Computed values

When the surface reaction H2O_ads → OH_ads + H_ads on single-crystal Mo(321) is calculated with harmonic transition-state theory on rev-vdW-DF2 (remark: this method missed its lab check on barriers), the log10 kf(200 °C) in s⁻¹ is 10.4, the log10 kf(300 °C) in s⁻¹ is 10.7, the log10 kf(400 °C) in s⁻¹ is 11.0, the log10 of the reverse reaction rate per site in s⁻¹ at unit coverages and 300 °C is -4.5 and the reactive sticking coefficient at 300 °C (log10) is 0.0.